Simulation summary

Formula & Space group & Method & Remark & ΔE_mix vs. I4/mmm Ba₂MgF₆ and I4/mmm Pb₂MgF₆ [meV atom⁻¹] \\
\hline
BaPbMgF6 & Cmcm & r²SCAN & doubtful: the cell and its end members may not have kept one structure & -18.23 \\
Ba₃PbMg₂F₁₂ & Amm2 & LDA & doubtful: it includes the strain energy of another functional's geometry & -12.22 \\